Calculated properties

| formula | symmetry | theory | result |
|---|---|---|---|
| C7H5BrN2 | P21/c | r2SCAN + SOC | hole-band spin splitting 0.00 meV; spin-splitting parameter α of the valence band 0.00 eV Å; conduction band spin-splitting energy 0.00 meV; spin-splitting coefficient α for conduction electrons 0.00 eV Å |
| C9H10F6O5 | No. 4 | r2SCAN + SOC | hole-band spin splitting 0.00 meV; conduction band spin-splitting energy 1 meV |